{"formula": "Ca4Ni4CrO28P7", "sg": "P1", "xc": "r²SCAN+U", "net magnetic moment μ [μ_B/atom]": 0.00}
{"formula": "CaTa2O6", "sg": "R3", "xc": "r2SCAN", "net magnetic moment μ [μ_B/atom]": 0.00}